## Na3InCl6 (R-3), Se substituting for Cl, 1 in 18
PBEsol results
net spin moment of the cell: 1 μB
largest spin moment on one atom: 0.365 μB

## tetragonal Zn<sub>4</sub>Cu<sub>3</sub>Au (P4/mmm, #123), neutral Au-site vacancy (V<sub>Au</sub>), 32-atom cell
r²SCAN results
density of states within about 0.4 eV of the Fermi level: 0.250 states/eV per atom

## Ta4NbWP6 (Imm2), neutral Nb-on-Ta antisite (site 2 of 4), 36-atom cell
optPBE-vdW results
density of states within about 0.4 eV of the Fermi level: 0.246 states/eV per atom

## tetragonal Al<sub>2</sub>ZnSc<sub>3</sub> (P4/mmm, #123), Ga substituting for Zn (Ga<sub>Zn</sub>), 1 in 4
r²SCAN+D3(BJ)-ATM+SOC results
remark: doubtful
substitution energy: -0.51 eV

## cubic RaBa<sub>3</sub>F<sub>8</sub> (Pm-3m, #221)
PBEsol results
volume: 19.7 Å³/atom

## tetragonal Ru<sub>8</sub>V (I4/mmm, #139)
PBEsol results
density of states within about 0.4 eV of the Fermi level: 1.143 states/eV per atom

## orthorhombic ScSeCl (Pmmn, #59)
HISS results
mean electron effective mass: 1.88 m_e

## tetragonal Zn<sub>5</sub>MgO<sub>6</sub> (P-4m2, #115), Ni substituting for Zn (Ni<sub>Zn</sub>) (site 1 of 3), 1 in 20
r²SCAN+rVV10 results
net spin moment of the cell: 2 μB
largest spin moment on one atom: 1.640 μB

## tetragonal WO<sub>3</sub> (P4/nmm, #129), Er substituting for W (Er<sub>W</sub>), 25% Er
HLE17 results
net spin moment of the cell: 6 μB
largest spin moment on one atom: 2.771 μB

## tetragonal ordered PtS<sub>0.5</sub>Se<sub>0.5</sub> (P-4m2, #115), neutral Pt-site vacancy (V<sub>Pt</sub>), 32-atom cell
rev-vdW-DF2 results
theoretical gap between filled and empty levels: 0.000 eV

## orthorhombic Pd<sub>2</sub>Y<sub>7</sub>S<sub>2</sub> (Imm2, #44), (010) facet, 7.4 Å film
HSE06 results
remark: doubtful: it includes the strain energy of another functional's geometry
surface energy: 1.42 J/m2

## cubic GaCr<sub>2</sub>Se<sub>4</sub> (Fd-3m, #227), neutral Ar interstitial (Ar<sub>i</sub>), 28-atom cell, from the pure elements
r²SCAN+rVV10 results
remark: doubtful: it includes the strain energy of another functional's geometry
formation energy: 3.05 eV

## ilmenite-type ZnGeO<sub>3</sub>, Nb substituting for Zn (Nb<sub>Zn</sub>), 1 in 8
r²SCAN results
remark: doubtful: the moment doesn't fit the electron count, so bands are partly filled on this k-mesh
net spin moment of the cell: 2.856 μB
largest spin moment on one atom: 1.509 μB

## cubic SnAgBa (P2<sub>1</sub>3, #198)
PBEsol results
remark: without LO-TO splitting
highest zone-center phonon frequency: 187 cm-1

## tetragonal Pd<sub>4</sub>WV (P4/mmm, #123), (110) facet, 3.9 Å film
PBEsol results
remark: doubtful
density of states within about 0.2 eV of the Fermi level: 1.007 states/eV per atom

## orthorhombic Sc<sub>2</sub>Te<sub>3</sub> (Fddd, #70), (001) facet, 6.1 Å film
r²SCAN results
electron affinity: 4.14 eV

## Mo<sub>4</sub>TiS<sub>8</sub>Se<sub>2</sub>, atomically thin sheet
GFN1-xTB (tight binding) results
theoretical widest gap near the Fermi level: 0.342 eV
theoretical gap between filled and empty levels: 0.015 eV

## monoclinic Al<sub>2</sub>Ag<sub>2</sub>SSe<sub>3</sub> (C2, #5), (100) facet, 5.4 Å film
PBEsol results
electron affinity: 4.97 eV

## GaSb (R-3m), neutral Ga-on-Sb antisite, 28-atom cell
HSE06 results
theoretical widest gap near the Fermi level: 0.349 eV
theoretical gap between filled and empty levels: 0.000 eV
experiment: undoped GaSb (F-43m): band gap = 0.67 eV (298 K)

## triclinic Cr<sub>2</sub>MnSe<sub>4</sub> (P-1, #2)
AM05 results
largest spin moment on one atom: 3.806 μB

## Pt5PdTe9S3 (Cm)
r²SCAN+D3(BJ) results
mean distance from S to its 3 nearest neighbours: 2.478 Å
mean distance from Te to its 3 nearest neighbours: 2.666 Å

## Cd2Zn3TeSSe3 (Pm)
Stillinger-Weber (force field) results
bulk modulus: 65 GPa

## hexagonal Pt<sub>3</sub>Mn (P6<sub>3</sub>/mmc, #194), (0001) facet, 11.2 Å film
r²SCAN results
surface energy: 1.61 J/m2

## LaCa<sub>4</sub>Se<sub>5</sub>, (001) slab, about 15 Å thick ({100} on the underlying cubic axes), with Zn for the outermost Ca
SG4 results
density of states within about 0.2 eV of the Fermi level: 0.138 states/eV per atom